{"formula": "zinc-blende InP", "sg": "F-43m", "case": "P on In's site next to Se on P's site, in its lowest form at each charge", "xc": "DFT (r2SCAN)", "trace of the relaxation volume tensor for q = +1, E_F at the VBM [Å^3]": 0.1, "relaxation volume at charge +1, Fermi level at the bottom of the conduction band [Å^3]": 13.8, "gradient of formation energy against tensile biaxial strain, (001) plane, charge +1, p-type limit (E_F at VBM) [meV/%]": 0, "minimum ∂E_form/∂ε over orientations, uniaxial tension along [110] with lateral relaxation, charge state +1, Fermi level at E_v [meV/%]": -57, "max. dE_f/dε over orientations (uniaxial stress ∥ [110], tensile ε > 0, q = +1, E_F = E_VBM) [meV/%]": 56}
{"formula": "Ga2O3 in the amorphous phase", "case": "Ga atom (bonded to 5 O at 1.88 to 2.02 Å), no defects, quench #8", "xc": "HSE06 on r²SCAN geometries", "remark": "such values missed their lab check; a learned potential made the glass; the sign means little, as η is near 1", "⁷¹Ga quadrupolar coupling constant C_Q [MHz]": 12.9}
{"formula": "monoclinic HfO2", "sg": "P21/c", "case": "Ca on Hf's site next to N on O's site, charge +2, spin 1/2, on the O site with 3 Hf at a mean 2.08 Å, about C1 symmetry, nucleus: Hf with 6 O at 2.01 to 2.24 Å, 3.14 Å from the atom with the most spin", "xc": "hybrid DFT (HSE06)", "remark": "the isotropic part lacks core polarization", "¹⁷⁷Hf Fermi contact hyperfine interaction [MHz]": 21.2, "¹⁷⁷Hf dipolar HFC A_dip (A∥ = A_iso + 2A_dip) [MHz]": 2.51}
{"formula": "F in-diffusion at Ni/Si-terminated NiSi(111)", "case": "axis order b < a < c, weakest-bound atom of the adsorbed F layer, 5.2 nm⁻² or 4 per cell, with the others on the surface, most stable surface site to most stable site (depth ≤ 2.15 Å)", "xc": "RPBE on rescaled rev-vdW-DF2 geometries", "remark": "not checked against measurements; a whole plane shifted sideways, so it may depend on the slab's size; the saddle leads to a state with another adatom moved", "overall energy barrier without zero-point correction [eV]": 4.23}
{"formula": "AlSb:Cd (F-43m, N_Cd = 5.4×10²⁰ cm⁻³, 3.12% of Al sites)", "case": "ordered neutral dopants, r2SCAN+rVV10 lattice parameters of the pristine host, spin-orbit coupling neglected", "xc": "HSE06 on r²SCAN geometries", "remark": "not checked against measurements", "E_VBM − E_F (pristine host, rigid bands, equal hole concentration) [eV]": 0.177, "g(E_F) of the undoped host in the rigid-band model at equal hole concentration [per eV per cm³]": 4.6e+21}
{"formula": "amorphous InGaZnO4 cooled from the melt at 3 K/ps", "case": "O atom (bonded to 3 In; 3.54 Å from the defect) at an O vacancy holding one H (charge -1; as H on metal; the missing O was bonded to 1 In, 1 Ga and 2 Zn; nearest metals Zn at 1.3 Å, Ga at 1.9 Å, Zn at 1.9 Å, In at 2.6 Å and Ga at 3.2 Å)", "xc": "DFT (r2SCAN)", "remark": "not checked against measurements; a learned potential made the glass; it may ionize in a larger cell; metals trap two of the electrons, and in HSE06 such forms are almost never as stable as charge +1; without the cell's charged background, about 0.2 eV higher per unit of positive charge; with the core hole its sign may differ", "ΔE_B(O 1s, initial state) with respect to the pristine-film O average [eV]": -0.40, "initial-state O 1s core-level binding energy shift relative to the same atom in the defect-free structure [eV]": 0.17}
{"formula": "Al7BN8", "sg": "Cm", "case": "Ru on Al's site, an ordered alloy, on the 4b site with 4 N neighbours at a mean 1.90 Å", "xc": "r²SCAN with HSE06 band edges", "zero-phonon line for electron capture in charge state +1 [eV]": 2.58, "reorganization energy for electron capture by the q = +1 defect [eV]": 0.81, "mean phonon energy of the q → q − 1 electron-capture transition with q = +1 [meV]": 79, "lower-bound estimate of the Huang–Rhys parameter S for electron trapping in charge state +1": 10.2, "classical electron capture barrier ΔE_b (initial charge +1) [eV]": 0.97, "spectral width of the emission at room temperature (e⁻ capture, initial q = +1) [eV]": 0.62}
{"formula": "aluminum nitride (AlN)", "case": "lithium–calcium complex (Li_{Al}–Ca_{Al}), charge -2, spin 1/2, about Cs symmetry, nucleus: Al with 4 N at 1.86 to 1.90 Å, 4.5 Å from the atom with the most spin, mean of 2 alike", "xc": "DD-PBE0 on HSE06 geometries", "remark": "the isotropic part lacks core polarization", "²⁷Al Fermi contact coupling A_iso [MHz]": 3.16, "b(²⁷Al) = (A_∥ − A_iso)/2 [MHz]": 1.07}
{"formula": "hydrogenated silicon-rich silicon nitride (SRN, a-SiN:H, H atomic fraction 13%) represented by Si52N56H16", "case": "one Ar atom, energetically preferred site in one glass model, centered 2.22 Å from the nearest atom of the unperturbed network, closest approach Ar–H at 2.39 Å", "xc": "r²SCAN on r²SCAN+rVV10 geometries", "remark": "not checked against measurements; the glass is a bond-switching model", "E(host + dissolved gas) − E(host) − E(free gas) [eV]": 0.41}
{"formula": "second saddle point for aqueous scission of the Si-O bond in Si(CH3)F2-OSiH3 by the HF2⁻ anion (low-k SiCOH cluster model)", "case": "3 further explicit waters, etchant at 1 mol/L, associative path; at this point: H transfer", "xc": "B3LYP-D4/C-PCM", "remark": "the vibrations don't confirm a saddle", "d(Si–O) for the bond to the leaving group [Å]": 1.877, "modulus of the imaginary frequency ω_i [cm⁻¹]": 28}
{"formula": "thermal ALD of Ni on Ni(111) from Ni(iPr-dad)2, then O2, then NH3", "case": "doses: 10 Pa for 2 s then 100 Pa for 10 s then 100 Pa for 10 s, with 5 s purges, iPr-dad: 1,4-diisopropyl-1,4-diazabutadiene", "xc": "a mean-field microkinetic model on rev-vdW-DF2 (worse than guessing on published processes)", "remark": "this model missed its lab check; may miss an oxide, with no Hubbard U; the model has no sink for the precursor's carbon, so any that stays limits growth; saturation is unsure, as dense layers rebuild the surface; the precursor may go on decomposing, so the real window may end far lower; the film may be impure", "lower bound of the atomic layer deposition temperature window, scanned over 50–400 °C [°C]": 250}
{"formula": "Si(110) surface with all other sites capped by H", "case": "band of the bend of GeH bonded to Ge and two Si (2 modes per cell) at the reacting site after the step GeH4(g) → GeH3* + H* (at two bonded surface atoms (bare Ge and bare Ge)), A_cell = 1.3 nm²", "xc": "DFT (PBEsol)", "remark": "the product may have lower forms", "mean harmonic wavenumber weighted by IR intensity [cm⁻¹]": 548}